DFT results

| Compound | Case | Theory | Remark | Result |
|---|---|---|---|---|
| clean Pt(111) surface | N atom (bonded to 2 C and Si, and to Pt of the surface; one of 2 alike) of intact adsorbed SiMe2(NMe2)2, coverage 0.94 per nm² | r²SCAN ΔSCF on r²SCAN+rVV10 geometries | its lab check passed, but had no case like this | BE(N 1s) relative to the Fermi edge with single-line experimental calibration 399.34 eV |
| clean TiN(100) surface | surface N atom (bonded to 5 Ti, and to W of the adsorbate; level with the adsorbate-free surface's top heavy atom) beside intact adsorbed WCl5, coverage 0.86 per nm² | r²SCAN ΔSCF on r²SCAN+rVV10 geometries | its lab check passed, but had no case like this | BE(N 1s) relative to the Fermi edge with single-line experimental calibration 397.78 eV; N 1s chemical shift referenced to the substrate's own N 1s line 0.56 eV; initial-state component of the N 1s binding energy shift with respect to the substrate line 0.60 eV; final-state component of the N 1s CLS (referenced to the substrate line) -0.04 eV |
| α-cristobalite SiO2(101) surface with 4.9 single silanol groups per nm² | N atom (in F4H3N2W; bonded to 2 H, N and W) of the adsorbed product of the step O-WF5* + N2H4 → O-WF4(NHNH2)* + HF (earlier: WF6 binds at O-H and loses F as HF), coverage 0.61 per nm² | HSE06 ΔSCF on r²SCAN+rVV10 geometries | its lab check passed, but had no case like this; the product may have lower forms | N 1s binding energy (referenced to the vacuum level of the adsorbate-free surface, calibrated to one measured line) 407.81 eV |
| a-Ta2O5 functionalized with OH at 4.7 groups/nm² | N atom (in C6H18N3Zr; bonded to 2 C and Zr; accepting an H bond from O; one of 3 alike) of the adsorbed product of the step O-H* + Zr(NMe2)4 → O-Zr(NMe2)3* + HNMe2, coverage 0.79 per nm² | HSE06 ΔSCF on r²SCAN+rVV10 geometries | its lab check passed, but had no case like this; one small patch, and a learned potential made the glass; the surface is metastable, as it has a lower form; the product may have lower forms | N 1s binding energy (referenced to the vacuum level of the adsorbate-free surface, calibrated to one measured line) 402.62 eV |
| θ-TaN(0001), with a full layer of NH in the places of the next N | surface N atom (bonded to 3 Ta, and to Ta of the adsorbate; 0.1 Å above the adsorbate-free surface's top heavy atom) beside the adsorbed product of the step N-TaCl4* + H → N-TaCl3* + HCl (earlier: TaCl5 binds at N-H and loses Cl as HCl), coverage 1.12 per nm² | r²SCAN ΔSCF on r²SCAN+rVV10 geometries | its lab check passed, but had no case like this; an idealized termination; the program warned about the relaxation's electronic state; the slab is probably too thin, so it may be 0.4 eV off; the product may have lower forms | BE(N 1s) relative to the Fermi edge with single-line experimental calibration 396.30 eV; N 1s chemical shift referenced to the substrate's own N 1s line -1.60 eV; initial-state component of the N 1s binding energy shift with respect to the substrate line -1.43 eV; final-state component of the N 1s CLS (referenced to the substrate line) -0.17 eV |
| NH2- and NH-covered beta-phase Si3N4(0001) (6.0 and 6.0 per nm², respectively) | N atom (in a molecule with no bond to the surface; bonded to 2 C and Zr; accepting an H bond from N; one of 3 alike) of intact adsorbed ZrCp(NMe2)3, coverage 0.67 per nm² | r²SCAN ΔSCF on r²SCAN+rVV10 geometries | its lab check passed, but had no case like this | N 1s binding energy (referenced to the vacuum level of the adsorbate-free surface, calibrated to one measured line) 402.24 eV; N 1s chemical shift referenced to the substrate's own N 1s line 1.82 eV; initial-state component of the N 1s binding energy shift with respect to the substrate line 1.62 eV; final-state component of the N 1s CLS (referenced to the substrate line) 0.20 eV |
| a-Si2N2O carrying 1.7 NH2, 3.4 OH and 3.4 NH groups per square nanometre | surface N atom (bonded to 2 H and 2 Si; donating an H bond to Br, donating an H bond to N; 2.1 Å below the adsorbate-free surface's top heavy atom) beside reacted HBr (split into Br (with no bond to the surface) and H (on N)), coverage 0.85 per nm² | PBEsol ΔSCF on r²SCAN+rVV10 geometries | its lab check passed, but had no case like this; one small patch, and a learned potential made the glass; the surface is metastable, as it has a lower form; other products may be lower | N 1s binding energy (referenced to the vacuum level of the adsorbate-free surface, calibrated to one measured line) 404.13 eV; N 1s chemical shift referenced to the substrate's own N 1s line 1.84 eV |
| bare Co(0001) | N atom (bonded to H, C and N) of intact adsorbed 1,2,4-triazole, coverage 1.19 per nm² | RPBE ΔSCF on r²SCAN+rVV10 geometries | its lab check passed, but had no case like this | BE(N 1s) relative to the Fermi edge with single-line experimental calibration 401.05 eV |
| O-covered W(110) (0.50 ML, threefold sites, 2×1) | N atom (in C6H18N3Ti; bonded to 2 C and Ti; one of 2 alike) of the adsorbed product of the step Ti(NMe2)4 → Ti(NMe2)3* + NMe2*, coverage 0.88 per nm² | r²SCAN ΔSCF on r²SCAN+rVV10 geometries | its lab check passed, but had no case like this; the product may have lower forms | BE(N 1s) relative to the Fermi edge with single-line experimental calibration 397.82 eV |
| clean GaN(10-10) surface | surface N atom (bonded to 4 Ga; 0.1 Å below the adsorbate-free surface's top heavy atom) beside reacted NF3 (split into N2 (with N from the slab, on Ga) and 3 × F (on Ga)), coverage 1.01 per nm² | HSE06 ΔSCF on r²SCAN+rVV10 geometries | its lab check passed, but had no case like this; other products may be lower | N 1s binding energy (referenced to the vacuum level of the adsorbate-free surface, calibrated to one measured line) 401.47 eV; N 1s chemical shift referenced to the substrate's own N 1s line -0.32 eV |
| ZnO(10-10) (wurtzite), fluorinated, 11.9 F per square nanometre | N atom (bonded to 2 C and Si, and to Zn of the surface) of intact adsorbed SiMe2(NMe2)2, coverage 0.75 per nm² | r²SCAN ΔSCF on r²SCAN+rVV10 geometries | its lab check passed, but had no case like this; the surface is metastable, as it has a lower form; a bond of the surface opens | N 1s binding energy (referenced to the vacuum level of the adsorbate-free surface, calibrated to one measured line) 405.61 eV |
| bare Si0.5Ge0.5(100), with buckled dimers (p(2×2)) | N atom (in C9H17HfN2; bonded to 2 C and Hf; one of 2 alike) of reacted HfCp(NMe2)3 (split into C9H17HfN2 (on Ge) and C2H6N (on Si)), coverage 0.82 per nm² | r²SCAN ΔSCF on r²SCAN+rVV10 geometries | its lab check passed, but had no case like this; one random arrangement of the alloy; other products may be lower | N 1s binding energy (referenced to the vacuum level of the adsorbate-free surface, calibrated to one measured line) 403.12 eV |
| clean AlN(10-10) surface | N atom (in C9H24HfN3; bonded to 2 C and Hf) of reacted Hf(NEtMe)4 (split into C9H24HfN3 (on Al and N) and C3H8N (on Al)), coverage 0.59 per nm² | PBEsol ΔSCF on r²SCAN+rVV10 geometries | its lab check passed, but had no case like this; other products may be lower | N 1s binding energy (referenced to the vacuum level of the adsorbate-free surface, calibrated to one measured line) 403.08 eV; N 1s chemical shift referenced to the substrate's own N 1s line 1.73 eV |
| bare (010) face of beta-Ga2O3 | N atom (in C4H12N2Si; bonded to 2 C and Si) of reacted SiH(NMe2)3 (split into C4H12N2Si (on Ga and O), H (on Ga) and C2H6N (on Ga)), coverage 0.73 per nm² | HSE06 ΔSCF on r²SCAN+rVV10 geometries | its lab check passed, but had no case like this; the surface is metastable, as it has a lower form; other products may be lower | N 1s binding energy (referenced to the vacuum level of the adsorbate-free surface, calibrated to one measured line) 404.59 eV |
| clean (-111)-oriented monoclinic HfO2 surface | N atom (in C8H24N4Ta; bonded to 2 C and Ta, and to Hf of the surface; one of 2 alike) of the adsorbed product of the step Ta(NMe2)5 → Ta(NMe2)4* + NMe2*, coverage 0.76 per nm² | r²SCAN ΔSCF on r²SCAN+rVV10 geometries | its lab check passed, but had no case like this; the product may have lower forms | N 1s binding energy (referenced to the vacuum level of the adsorbate-free surface, calibrated to one measured line) 403.48 eV |
| monoclinic HfO2(010) between Mo(110) electrodes with 5.6 more O per nm² | added N atom (bonded to 2 Mo at 1.90 to 2.54 Å and 2 Hf at 2.09 to 2.16 Å; 1.7 Å into the monoclinic HfO2(010) from the electrode's outer plane) at N on O's site (1.7 Å into the monoclinic HfO2(010) from the electrode's outer plane) in a stack | r²SCAN ΔSCF | atoms' shifts narrowly missed their lab check; one small model of the interface; the oxide's binding energies are probably too high | N 1s XPS peak position in binding energy (E_F = 0, calibrated to one measured peak) 395.92 eV |
| clean Ni(111) surface | N atom (in C6H18N3Ti; bonded to 2 C and Ti, and to Ni of the surface) of the adsorbed product of the step Ti(NMe2)4 → Ti(NMe2)3* + NMe2*, coverage 1.20 per nm² | r²SCAN ΔSCF on r²SCAN+rVV10 geometries | its lab check passed, but had no case like this; the product may have lower forms | BE(N 1s) relative to the Fermi edge with single-line experimental calibration 398.36 eV |
| hydroxylated α-Al2O3(0001) surface with 15.3 bridging OH groups per nm² | N atom (in a molecule with no bond to the surface; bonded to 3 C; one of 2 alike) of intact adsorbed 1,3-dimethylimidazol-2-ylidene, coverage 0.73 per nm² | HSE06 ΔSCF on r²SCAN+rVV10 geometries | - | N 1s binding energy (referenced to the vacuum level of the adsorbate-free surface, calibrated to one measured line) 405.56 eV |
| Si(100)-(2×1), with one H on each dimer atom | N atom (bonded to 2 H, and to Si of the surface) of intact adsorbed NH2, coverage 0.85 per nm² | r²SCAN ΔSCF on r²SCAN+rVV10 geometries | its lab check passed, but had no case like this; at best metastable, as a reacted form is lower; a bond of the surface opens | N 1s binding energy (referenced to the vacuum level of the adsorbate-free surface, calibrated to one measured line) 403.05 eV |
| clean (-111)-oriented monoclinic ZrO2 surface | N atom (bonded to H, N and C) of intact adsorbed benzotriazole, coverage 0.75 per nm² | PBEsol ΔSCF on r²SCAN+rVV10 geometries | its lab check passed, but had no case like this | N 1s binding energy (referenced to the vacuum level of the adsorbate-free surface, calibrated to one measured line) 407.48 eV |
| bare GaAs(110) | N atom (bonded to 2 C, and to Ga of the surface) of intact adsorbed Sn(NMe2)4, coverage 0.74 per nm² | r²SCAN ΔSCF on r²SCAN+rVV10 geometries | its lab check passed, but had no case like this; partly dissociated, with a bond stretched by over 18% | N 1s binding energy (referenced to the vacuum level of the adsorbate-free surface, calibrated to one measured line) 403.04 eV |
| clean Ta(110) surface | N atom (in NH2; bonded to 2 H, and to 3 Ta of the surface) of the adsorbed product of the step NH3 → NH2* + H* (NH3 dissociates at a bond to H), coverage 0.81 per nm² | r²SCAN ΔSCF on r²SCAN+rVV10 geometries | the product may have lower forms | BE(N 1s) relative to the Fermi edge with single-line experimental calibration 398.56 eV |
| hydroxylated bixbyite In2O3(111) surface with 3.4 bridging OH groups per nm² | N atom (in NH2; bonded to 2 H, and to 2 In of the surface) of the adsorbed product of the step OH* + NH3 → NH2* + H2O, coverage 0.56 per nm² | PBEsol ΔSCF on r²SCAN+rVV10 geometries | the product may have lower forms | N 1s binding energy (referenced to the vacuum level of the adsorbate-free surface, calibrated to one measured line) 402.40 eV |
| clean Ge(100)-p(2×2) with buckled dimers | N atom (bonded to H and 2 C, and to Ge of the surface) of intact adsorbed HNMe2, coverage 0.78 per nm² | HSE06 ΔSCF on r²SCAN+rVV10 geometries | - | N 1s binding energy (referenced to the vacuum level of the adsorbate-free surface, calibrated to one measured line) 405.71 eV |